Simulation summary

Task: estimate the r2SCAN+rVV10 result for monoclinic PbU2O4Cl4 (C2/m, no. 12).
Answer: calculated least direct gap 1.11 eV

Q: What does r2SCAN+rVV10 give for NaBiTi2O6 (Cmc21)?
A: The static permittivity is 43.5.
In experiments on Bi0.5Na0.5TiO3 (alloy, perovskite, rhombohedral, R3c), the static permittivity is 705 (ceramic, 298 K, at 100 kHz, 95% dense, LCR meter).

Q: What does GW (G0W0 from r2SCAN) give for hexagonal caesium magnesium bromide (P63/mmc, no. 194)?
A: The calculated band gap is 7.04 eV.

Q: What does DFT-PBE give for spinel magnesium thiochromite?
A: The volume is 19.0 Å³/atom.

Task: estimate the r2SCAN with spin-orbit coupling result for rhombohedral Na3La5Sb6 (R3, no. 146).
Answer: valley splitting of the valence edge in r2SCAN 0.000 meV

Q: What does DFT (r2SCAN) give for TbCrO4 (I41/amd)?
A: The strongest hopping in the frontier d bands is 0.085 eV, the spread of the frontier d orbitals' levels is 0.04 eV, the width W of the frontier d bands is 1.05 eV and the dimensions in which the strong hoppings join the ions is 3.

Q: What does DFT-PBE give for tetragonal GdScRh2 (P4/mmm, no. 123)?
A: The largest atomic moment is 6.89 μB, the magnetisation is 0.00 T, the size of the spin polarisation at Fermi level is 0.0 % and the lead of parallel spins over the best other order is -3 meV per magnetic atom.

Q: What does DFT (r2SCAN) give for rhombohedral K2NiO2 (R-3m, no. 166)?
A: The density is 2.33 g/cm³ and the cohesive energy is 3.69 eV/atom.